Calculated properties

[ωB97M-V/SMD//B3LYP-D4 with no outer waters] the aqueous conversion of [Sr(H2O)9]²⁺ (tricapped trigonal prismatic, singlet) to [Sr(H2O)8]²⁺ (square antiprismatic, singlet), balanced by liquid water (remark: not checked against measurements): standard Gibbs energy change at 25 °C = 1.1 kJ/mol
[ωB97M-V/SMD//B3LYP-D4 with no outer waters] aqueous conversion of [Co(C6H4O2)(OH)(H2O)]⁻ (distorted tetrahedral, quartet, ligand bound by 2 phenolic O) to [Co(C6H4O2)(OH)(H2O)2]⁻ (trigonal bipyramidal, quartet, ligand bound by 2 phenolic O), balanced by liquid water; ligand, in any protonation state: catecholate (remark: not checked against measurements): standard Gibbs energy change at 25 °C = 22.2 kJ/mol
[LC-ωPBE-D3(BJ)/SMD//B3LYP-D4 with no outer waters] aqueous conversion of [Ce(NH2O)(H2O)6]²⁺ (distorted dodecahedral, doublet, ligand bound by 1 O on N and 1 amine N) to [Ce(NH2OH)(OH)(H2O)6]²⁺ (square antiprismatic, doublet, ligand bound by 1 O on N, protonated at amine N), balanced by liquid water; ligand, in any protonation state: hydroxylamine (remark: not checked against measurements): standard Gibbs energy change at 25 °C = 14.7 kJ/mol
[r²SCAN-D4/SMD//B3LYP-D4 with no outer waters] the aqueous conversion of [B(H2PO4)(OH)2] (trigonal planar, singlet, ligand bound by 1 phosphoryl O, protonated at phosphoryl O ×2) to [B(H2PO4)(OH)2(H2O)] (tetrahedral, singlet, ligand bound by 1 phosphoryl O, protonated at phosphoryl O ×2), balanced by liquid water; ligand, in any protonation state: phosphate (remark: not checked against measurements): standard Gibbs energy change at 25 °C = 22.9 kJ/mol
[r²SCAN-D4/SMD//B3LYP-D4 with no outer waters] aqueous-phase transformation of the distorted octahedral complex [TiBr(OH)3(H2O)2] into the trigonal bipyramidal complex [TiBr(OH)3(H2O)] (both singlets), H₂O(l) used to balance the equation (remark: not checked against measurements): standard Gibbs energy change at 25 °C = 9.8 kJ/mol
[r²SCAN-D4/SMD//B3LYP-D4 with no outer waters] the aqueous conversion of [Au(C2H5NO2)(OH)(H2O)2]²⁺ (square planar, singlet, ligand bound by 1 amine N, protonated at carboxyl O) to [Au(C2H5NO2)(OH)(H2O)]²⁺ (square planar, singlet, ligand bound by 1 amine N and 1 carboxyl O, protonated at carboxyl O), balanced by liquid water; ligand, in any protonation state: glycinate (remark: not checked against measurements): standard Gibbs energy change at 25 °C = 1.4 kJ/mol
[r²SCAN-D4/SMD//B3LYP-D4 with no outer waters] the aqueous conversion of [MoOCl2(H2O)3] (distorted octahedral, singlet) to [MoCl2(OH)2(H2O)2] (octahedral, triplet), balanced by liquid water (remark: not checked against measurements): standard Gibbs energy change at 25 °C = -32.8 kJ/mol
[ωB97M-V/SMD//B3LYP-D4 with 12 explicit outer waters and a learned potential's vibrations] the aqueous conversion of [YF4(H2O)3]⁻ (capped trigonal prismatic, singlet) to [YF4(H2O)2]⁻ (octahedral, singlet), balanced by liquid water (remark: not checked against measurements; unsure by about 10 kJ/mol): standard Gibbs energy change at 25 °C = 20.0 kJ/mol
[PBE0-D3(BJ)/SMD//B3LYP-D4 with no outer waters] octahedral-to-trigonal-bipyramidal conversion [SnCl3(OH)(H2O)2] → [SnCl3(OH)(H2O)] in water (both S = 0), H₂O(l) used to balance the equation (remark: not checked against measurements): standard Gibbs energy change at 25 °C = 14.6 kJ/mol
[PBE0-D3(BJ)/SMD//B3LYP-D4 with no outer waters] aqueous conversion of [MoO3(H3SiO4)]⁻ (tetrahedral, singlet, ligand bound by 1 O, protonated at O ×3) to [MoO3(H3SiO4)(H2O)]⁻ (trigonal bipyramidal, singlet, ligand bound by 1 O, protonated at O ×3), balanced by liquid water; ligand, in any protonation state: silicate (remark: not checked against measurements): standard Gibbs energy change at 25 °C = 23.3 kJ/mol
[ωB97M-V/SMD//B3LYP-D4 with no outer waters] the aqueous conversion of [Ni(C2H3O2)2(H2O)3] (distorted octahedral, triplet, ligand bound by 3 carboxyl O) to [Ni(C2H3O2)2(H2O)2] (octahedral, triplet, ligand bound by 4 carboxyl O), balanced by liquid water; ligand, in any protonation state: acetate (remark: not checked against measurements): standard Gibbs energy change at 25 °C = 1.2 kJ/mol
[r²SCAN-D4/SMD//B3LYP-D4 with no outer waters] the aqueous conversion of [WO(H2PO4)2(OH)2(H2O)] (distorted octahedral, singlet, ligand bound by 2 phosphoryl O, protonated at phosphoryl O ×4) to [WO2(H2PO4)(H3PO4)(OH)(H2O)] (octahedral, singlet, ligand bound by 2 phosphoryl O, protonated at phosphoryl O ×5), balanced by liquid water; ligand, in any protonation state: phosphate (remark: not checked against measurements): standard Gibbs energy change at 25 °C = -0.4 kJ/mol
[ωB97M-V/SMD//B3LYP-D4 with no outer waters] aqueous conversion of HSO3⁻ (singlet, protonated at O) to HSO3⁻ (singlet, protonated at S), ligand, in any protonation state: sulfite (remark: not checked against measurements): standard Gibbs energy change at 25 °C = 0.1 kJ/mol
[ωB97M-V/SMD//B3LYP-D4 with no outer waters] aqueous conversion of [Ru(C5H8NO4)(OH)(H2O)3]⁺ (octahedral, doublet, ligand bound by 1 amine N and 1 carboxyl O, protonated at carboxyl O) to [Ru(C5H8NO4)(OH)(H2O)2]⁺ (octahedral, doublet, ligand bound by 1 amine N and 2 carboxyl O, protonated at carboxyl O), balanced by liquid water; ligand, in any protonation state: L-glutamate (remark: not checked against measurements): standard Gibbs energy change at 25 °C = 5.3 kJ/mol
[LC-ωPBE-D3(BJ)/SMD//B3LYP-D4 with no outer waters] aqueous conversion of [TiO(C2H3O2)2(H2O)2] (distorted pentagonal bipyramidal, singlet, ligand bound by 4 carboxyl O) to [Ti(C2H3O2)2(OH)2] (octahedral, singlet, ligand bound by 4 carboxyl O), balanced by liquid water; ligand, in any protonation state: acetate (remark: not checked against measurements): standard Gibbs energy change at 25 °C = 5.3 kJ/mol
[LC-ωPBE-D3(BJ)/SMD//B3LYP-D4 with no outer waters] the aqueous conversion of [Zn(C3H5O3)(H2O)5]⁺ (octahedral, singlet, ligand bound by 1 carboxyl O, protonated at alcohol O) to [Zn(C3H5O3)(H2O)3]⁺ (trigonal bipyramidal, singlet, ligand bound by 1 alcohol OH and 1 carboxyl O, protonated at coordinated alcohol O), balanced by liquid water; ligand, in any protonation state: L-lactate (remark: not checked against measurements): standard Gibbs energy change at 25 °C = -9.8 kJ/mol